First-principles data

rev-vdW-DF2 run on α-cristobalite SiO2(101) slab bearing 4.9 single silanols (≡Si-OH) per square nanometer of surface, band of the Si-O stretch of OH bonded to Si (mixed with the bend of OH bonded to Si; motion of the slab's own bonds; 10 modes per cell) at the reacting site before the step O-H* + HfCp2Cl2 → O-Hf(C5H5)2Cl* + HCl, cell area 1.6 nm² finished: bond length averaged over the stretching bonds = 1.645 angstrom
PBEsol run on (0001)-oriented β-Si3N4 with 6.0 OH and 6.0 NH surface species per nm², band of the Si-O stretch of OH bonded to Si (3 modes per cell) at the reacting site before the step O-H* + HfCl4 → O-HfCl3* + HCl, cell area 1.5 nm² finished: bond length averaged over the stretching bonds = 1.638 angstrom